An O atom (bonded to 1 Ga and 2 Zn; 3.81 Å from the defect) at an O vacancy (charge +2; the missing O was bonded to 4 Zn; nearest metals Zn at 2.1 Å, Zn at 2.4 Å, Zn at 2.5 Å, Zn at 2.9 Å and Ga at 3.0 Å) in amorphous Ga-Zn-O with Ga:Zn = 1:2 was studied in HSE06 on r2SCAN geometries (remark: such values missed their lab check; a learned potential made the glass; includes a lasting rearrangement of the glass), where its C_Q(¹⁷O) equals 5.44 MHz.
An O atom (bonded to 1 In and 1 Ga at 1.78 to 2.04 Å) in non-crystalline InGaZnO4 formed by cooling at 3 kelvin per picosecond (defect-free, quenched sample 8) was studied in HSE06 on r2SCAN geometries (remark: such values missed their lab check; a learned potential made the glass), where its C_Q(¹⁷O) equals -4.54 MHz.